A surface Al atom (bonded to 3 O, and to Se of the adsorbate; 0.6 Å above the adsorbate-free surface's top heavy atom) beside reacted H2Se (split into HSe (on Al) and H (on O)) on bare alpha-Al2O3 (0001) (coverage 0.73 per nm²) was studied in r²SCAN+rVV10 (remark: other products may be lower), where its shortest bond length Al-O equals 1.72 Å, its longest bond length Al-O equals 1.89 Å and its bond length Al-Se (to the adsorbate) equals 2.35 Å.